First-principles data

With B3LYP-D4/C-PCM, we obtain for the fourth transition state in the aqueous oxidation of the Ge-Si bond of Ge(SiH3)2(OH)-SiH3 (a cluster model of SiGe) by H2O2 with F⁻ (3 further explicit waters, etchant at 1 mol/L, its parts already together, multistep oxidation; at this point: Si-F breaks) a d(Ge–Si) for the bond to the leaving group of 4.368 angstrom and a modulus of the imaginary frequency ω_i of 111 1/cm.

Calculations on the first transition state in the aqueous oxidation of the Ge-Si bond of Ge(OSiH3)2(SiH3)-SiH3 (a cluster model of SiGe under its native oxide) by H2O2 (3 further explicit waters, etchant at 1 mol/L, multistep oxidation; at this point: Si-O forms and 2 H transfers) with B3LYP-D4/C-PCM yield a d(Ge–Si) for the bond to the leaving group of 2.414 angstrom and a modulus of the imaginary frequency ω_i of 530 1/cm.